- amorphous AlOF, ligand transfer F* + HCOOH → HCOO* + HF, which hands HCOO to a top Al atom (originally bonded to 4 F and 2 O), 1.39 nm² cell: ωB97M-V//r2SCAN+rVV10 (remark: not checked against measurements; one site of one small amorphous model; the starting site has a lower form) energy of the separated products relative to the separated reactants, in the most stable surface configuration found -0.57 eV
- reaction Hf(N(CH3)2)3(NH3)* → Hf(HN(CH3)2)(N(CH3)2)2(NH2)* on Hf/N-terminated HfN(100): rev-vdW-DF2 (remark: this method puts whole depositions too far uphill) reaction energy E_rxn, non-interacting separate adsorbates -0.68 eV
- elementary step CH2C(CH)NH* → CH2C(CH)N* + H* on the Al/Cu-terminated θ-CuAl2(101) surface: rev-vdW-DF2 (remark: not checked against measurements; a pose that displaces a surface atom is lower) reaction energy E_rxn, non-interacting separate adsorbates -0.45 eV
- clean Ge(100)-p(2×2) with buckled dimers, reaction InMe3 → InMe2* + Me* (dissociative adsorption), periodic surface cell, 1.28 nm²: HSE06-D3(BJ)//r2SCAN+rVV10 (remark: not checked against measurements) energy of reaction, from isolated reactants to product -2.52 eV, energy of the product at the best site found, relative to the separated reactants -2.54 eV
- reaction NiCp(NO)* → Ni(cyclo[CCHCHCHCH])(NO)* + H* on Al-terminated Ni2Al3(10-11): RPBE//rev-vdW-DF2 (remark: this method puts whole depositions too far uphill) reaction energy E_rxn, non-interacting separate adsorbates 0.07 eV
- BPSG with an atomic ratio B:P:Si = 3:2:14 (modeled as Si28B6P4O75), reaction P=O + H2 → P(H)-OH of one molecule with one P=O bond, site-averaged over 3 representative bonds: rev-vdW-DF2 on r2SCAN+rVV10 geometries (remark: the same calculation in r2SCAN+rVV10 missed its lab check on reaction energies; the glass is a bond-switching model) reaction energy relative to the gas-phase molecule and the pristine glass (negative = exothermic) 0.66 eV
- decomposition of surface-bound CH3OH to surface-bound CH3O and H on Ru(0001) with 9.8 coadsorbed CO per nm², cell cross-section 1.02 nm^2: rev-vdW-DF2 (remark: not checked against measurements) reaction energy E_rxn, non-interacting separate adsorbates -0.40 eV
- hydrogen loss from adsorbed SiH2C(CH3)(NCH3)2 (SiH2C(CH3)(NCH3)2* → SiHC(CH3)(NCH3)2* + H*) on the Ni/Si-terminated NiSi(010) slab with bulk axes b < a < c: optB88-vdW//rev-vdW-DF2 (remark: not checked against measurements) reaction energy E_rxn, non-interacting separate adsorbates -0.04 eV
- non-crystalline Y2O3, reaction Y-O + HCl → Y-Cl + H-O of one molecule with one Y-O bond, for one 2.23 Å bond chosen as representative, with 6 O around the Y under attack and 4 Y around the leaving O, at 104°, 110° and 115° to the bond: r2SCAN on r2SCAN+rVV10 geometries (remark: the same calculation in r2SCAN+rVV10 missed its lab check on reaction energies; a learned potential made the glass; other bonds change too; the search is unsure in glasses with a metal; the molecule falls apart with no barrier; the attacked bond doesn't fully break; counted from a lower form of the glass) reaction energy relative to the gas-phase molecule and the pristine glass (negative = exothermic) -0.24 eV
- *MoCl5 + *SiI3 → *MoCl4 + *SiClI3 on Si-terminated Mo5Si3(110): optB88-vdW//rev-vdW-DF2 (remark: this method puts whole depositions too far uphill; a bond is so stretched that an adsorbate may be little more than its pieces) reaction energy E_rxn, non-interacting separate adsorbates -0.84 eV
- reaction Cu(dmap)2* + H* → Cu(dmap)* + Hdmap* on Al/Cu-terminated η2-CuAl(001) (axes b < c < a), Hdmap: 1-dimethylamino-2-propanol, dmap: 1-dimethylamino-2-propoxide: r2SCAN+rVV10//rev-vdW-DF2 (remark: this method puts whole depositions too far uphill) reaction energy E_rxn, non-interacting separate adsorbates 0.43 eV
- α-AlF3(01-12) at its sixfold site, ligand transfer F* + TiCl4 → Cl* + TiFCl3, which hands Cl to a top Al atom (originally bonded to 6 F; already with 2 Cl in place of as many F), 1.92 nm² cell: r2SCAN+rVV10 (remark: not checked against measurements; the ligand ends on another atom) ΔE (separated reactants → separated products) 0.15 eV
- loss of one N atom from adsorbed HCN to the Si/Ti-terminated Ti5Si3(0001) surface, leaving CH* and N*: r2SCAN+rVV10//rev-vdW-DF2 (remark: not checked against measurements; run without spin, with rev-vdW-DF2's change with spin added; the program warned about an electronic state; an adsorbed atom has sunk below the surface) reaction energy E_rxn, non-interacting separate adsorbates -2.31 eV
- decomposition of surface-bound HCOOH to surface-bound CHOH and O on Ir(211) with 9.1 coadsorbed CO per nm², cell cross-section 1.09 nm^2: optB88-vdW//rev-vdW-DF2 (remark: not checked against measurements) reaction energy E_rxn, non-interacting separate adsorbates 1.06 eV
- InN (10-10) surface, otherwise clean, reaction SiH4(g) + NH2* → NH(SiH3)* + H2(g) (exchange with a surface group; the molecule's Si atom gives one of its own H atoms to the leaving group, and takes the surface's) at a surface In atom, adjacent N-H group, surface supercell of 1.61 nm²: HSE06-D3(BJ)//r2SCAN+rVV10 (remark: not checked against measurements; the surface rearranged as it relaxed) energy of the separated products relative to the separated reactants -0.57 eV
- H atom transfer from adsorbed CH3CH(CH2)NC(CH3)NC(CH3)CH3 to the Al-terminated NiAl(100) surface, leaving CH3C(CH3)NC(CH3)NCH(CH2)CH2*: optB88-vdW//rev-vdW-DF2 (remark: not checked against measurements) reaction energy E_rxn, non-interacting separate adsorbates -0.60 eV
- hydrogenated amorphous carbon (a-C:H) with 36% H (modelled as C96H54), reaction C=C + HBr → C(Br)-CH of one molecule with one C=C bond, at one 1.35 Å bond picked for a low transition state, with the attacked C bonded to 1 H and 2 C, and the double bond's other C to 1 H and 2 C at angles of 118° and 125° to the bond: PBE0-D3(BJ) on r2SCAN+rVV10 geometries (remark: the same calculation in r2SCAN+rVV10 missed its lab check on reaction energies; the glass is a bond-switching model) reaction energy relative to the gas-phase molecule and the pristine glass (negative = exothermic) -0.36 eV
- the reaction Ta(CH3)2(NH3)Cl2* → Ta(CH3)2(NH2)Cl2* + H* on N-terminated ε-TaN(10-11): optB88-vdW//rev-vdW-DF2 (remark: this method puts whole depositions too far uphill; a bond is so stretched that an adsorbate may be little more than its pieces) reaction energy E_rxn, non-interacting separate adsorbates -1.26 eV
- otherwise clean Ge(001)-2×1, reaction SiH2Cl* → SiHCl* + H* (decomposition of an adsorbed fragment; the group's H moves to a surface Ge atom that is two bonds from its site, and its Si atom bonds to a surface Ge atom that is two bonds from its site) at the two atoms of one dimer (Ge-SiH2Cl and Sn-Cl), 2.56 nm² cell: rev-vdW-DF2//r2SCAN+rVV10 (remark: not checked against measurements; the reference surface relaxed to a lower form) E_rxn to the product, at the best site located 0.03 eV
- N2H4* → 2 NH2* on Cp-precovered Rh(111) (1.3 Cp/nm²), cell cross-section 1.57 nm^2: optB88-vdW//rev-vdW-DF2 (remark: not checked against measurements) reaction energy E_rxn, non-interacting separate adsorbates -1.43 eV
- 2×1-reconstructed Si(001), otherwise H-terminated, reaction SbCl3(g) → SbCl2* + Cl* (dissociative adsorption) at neighbouring atoms of two dimers in one row (bare Si and bare Si), periodic surface cell, 2.36 nm²: ωB97M-V//r2SCAN+rVV10 (remark: not checked against measurements) energy of reaction, from isolated reactants to product -3.49 eV
- low-k organosilicate glass (SiCOH) with a 1:3 CH3:Si ratio (Si30C10O55H30 supercell), reaction Si-O + HBr → Si-Br + H-O of one molecule with one Si-O bond, attack at the Si of one SiO4 unit, 1.61 Å bond taken as typical, leaving O shared by 2 Si with a bridging angle of 138°: PBE0-D3(BJ) on r2SCAN+rVV10 geometries (remark: the same calculation in r2SCAN+rVV10 missed its lab check on reaction energies; the glass is a bond-switching model) reaction energy relative to the gas-phase molecule and the pristine glass (negative = exothermic) 1.24 eV
- Mo(NH2)(CO)4* → Mo(NH2)(CO)3* + CO* on the Mo/N-terminated β-Mo2N(001) surface: rev-vdW-DF2 (remark: this method puts whole depositions too far uphill; a ligand is bound by another atom than usual) reaction energy E_rxn, non-interacting separate adsorbates 0.00 eV
- hydroxylated α-Al2O3(0001) surface bearing 5.1 terminal OH and 5.1 bridging OH per nm², reaction O-H* + MgCp2 → O-Mg(C5H5)* + CpH (first ligand exchange), slab area 1.37 nm² per cell: r2SCAN+rVV10 (remark: not checked against measurements) energy of reaction ΔEr at the most favourable site studied (reactants and products both separated) -1.85 eV
- bare TaC(100), etch step CCl4(g) → CCl3 (on 2 Ta) + Cl (on 1 Ta), where the CCl3 is held only through its Cl, with no bond from its C to the surface (CCl4 breaking its C-Cl bond), 1.29 nm² cell: RPBE//r2SCAN+rVV10 (remark: not checked against measurements; a far lower form of the product probably exists) reaction energy referenced to the separated reactants -1.41 eV
- non-crystalline InGaZnO4, reaction In-O + NH3 → In-NH2 + H-O of one molecule with one In-O bond, one scissile bond of 2.12 Å picked for a low-energy TS, attacked In centre bearing 6 O, departing O bearing 1 Zn and 2 In at 116° and 138° to the scissile bond: r2SCAN+rVV10 (remark: this method missed its lab check on reaction energies; a learned potential made the glass; other bonds change too; the search is unsure in glasses with a metal) reaction energy relative to the gas-phase molecule and the pristine glass (negative = exothermic) 0.37 eV
- amorphous Si3N4 surface with 4.3 F/nm² and 4.3 NH/nm², etch step (*N)2SiF2 + F2(g) → (*N)SiF3 + *NF (F2 breaking the Si-N back bond; once the site has reacted with 1 HF), Si center, neighbors before reaction F (1.58 Å), F (1.58 Å), N (1.72 Å) and N (1.74 Å), scission of the 1.74 Å bond, 1.16 nm² cell: r2SCAN+rVV10 (remark: not checked against measurements; its edge-sharing tetrahedra may be unusually reactive; one patch of a glass that a learned potential made; one site of one small amorphous model; the surface is metastable, as it has a lower form) ΔE_rxn from isolated reactants to product -3.75 eV
- adsorbate-free Mo(110), reaction RuCp2 → Ru(C5H5)* + C5H5* (dissociative adsorption), periodic surface cell, 1.12 nm²: RPBE//r2SCAN+rVV10 (remark: not checked against measurements) energy of the product at the best site found, relative to the separated reactants -2.03 eV
- non-crystalline Ga2O3, reaction Ga-O + NH3 → Ga-NH2 + H-O of one molecule with one Ga-O bond, attack at the Ga of one GaO6 unit, 2.01 Å bond taken as typical, leaving O shared by 3 Ga at 112° and 136° to this bond: PBE0-D3(BJ) on r2SCAN+rVV10 geometries (remark: the same calculation in r2SCAN+rVV10 missed its lab check on reaction energies; a learned potential made the glass; other bonds change too; the search is unsure in glasses with a metal; includes a lasting rearrangement of the glass) reaction energy relative to the gas-phase molecule and the pristine glass (negative = exothermic) 1.59 eV
- reaction Pt(CH3)3(Cp)* + O* → Pt(cyclo[CCHCHCHCH])(CH3)3* + OH* on Pt(111): rev-vdW-DF2 (remark: this method puts whole depositions too far uphill; an adsorbate's ring lies on the surface, and has nearly left its metal; a pose with a barely broken bond is lower) reaction energy E_rxn, non-interacting separate adsorbates -1.59 eV
- HF* → F* + H* bond scission on Si-terminated Mo3Si (110) pre-covered with 17.7 F nm⁻², cell cross-section 1.35 nm^2: RPBE//rev-vdW-DF2 (remark: not checked against measurements; the surface itself rearranges; the layer rearranges into a higher form than its reference, and a lower one may exist) reaction energy E_rxn, non-interacting separate adsorbates 0.71 eV
- P-doped silica glass (PSG, atomic P/Si = 1/8, Si32P4O74 supercell), reaction P-O + HBr → P-Br + H-O of one molecule with one P-O bond, lowest identified by screening such bonds: r2SCAN+rVV10 (remark: this method missed its lab check on reaction energies; the glass is a bond-switching model) reaction energy relative to the gas-phase molecule and the pristine glass (negative = exothermic) -0.13 eV